Crystal  Case  Method  Remark  Activation barrier with respect to the separately adsorbed reactants [eV]
the reaction MoO2F2* + Si* → MoO2F* + SiF* on Mo(110) precovered with 10.7 Si per nm²  1.12 nm² cell  optB88-vdW//rev-vdW-DF2  the same calculation in rev-vdW-DF2 missed its lab check on clean surfaces' barriers; the surface itself rearranges; an adsorbed state may be short-lived  0.49
reaction Ru(C2H5)Cp(CO)2* + O* → Ru(C2H4)Cp(CO)2* + OH* on Ru(10-11)  -  optB88-vdW//rev-vdW-DF2  the same calculation in rev-vdW-DF2 missed its lab check; the barrier may be far too high, as the path may not begin at the reactant's lowest pose; only an estimate, as no saddle converged; further bonds break past the saddle  1.24
the reaction Ir(CH2CHCHCH2)(Cp)* + O* → Ir(cyclo[CCHCHCHCH])(CH2CHCHCH2)* + OH* on Ir(100)  -  rev-vdW-DF2  this method missed its lab check  0.15
reaction Rh(hfac)(CO)2* + H* → Rh(CO)2* + Hhfac* on Rh(111) precovered with 7.6 H per nm²  1.57 nm² cell, Hhfac: hexafluoroacetylacetone (enol), hfac: hexafluoroacetylacetonate  RPBE//rev-vdW-DF2  the barrier may be too low, as DFT didn't follow the whole path; DFT didn't follow the whole path  0.77